Ba3PdO4 (Pmmm) by r2SCAN+rVV10 → enthalpy of formation -2.40 eV per atom
tetragonal PtHgZn (I4mm, #107) by r2SCAN+rVV10 → enthalpy of formation -0.17 eV per atom
In3AlP4 (P-43m) by r2SCAN → enthalpy of formation -0.46 eV per atom
hexagonal Cu6ZnGe2 (P-62m, #189) by r2SCAN → enthalpy of formation 0.06 eV per atom
tetragonal Mg2CdTe3 (P42/mmc, #131) by r2SCAN → enthalpy of formation -0.78 eV per atom
hexagonal V3GaC2 (P63/mmc, #194) by r2SCAN → enthalpy of formation -0.60 eV per atom
tetragonal InAlP2 (P-4m2, #115) by r2SCAN+rVV10 → enthalpy of formation -0.52 eV per atom
zircon-type scandium arsenate (I41/amd, #141) by r2SCAN → enthalpy of formation -2.47 eV per atom
rhombohedral lead metaniobate (R3m, #160) by r2SCANh → enthalpy of formation -2.61 eV per atom
Ba2MgTaO6 (Fm-3m) by r2SCAN+rVV10 → enthalpy of formation -3.09 eV per atom
tetragonal ZnBe2N2 (I4/mmm, #139) by r2SCANh → enthalpy of formation -0.80 eV per atom
monoclinic In7Ir9S24 (C2/m, #12) by r2SCAN+rVV10 → enthalpy of formation -0.58 eV per atom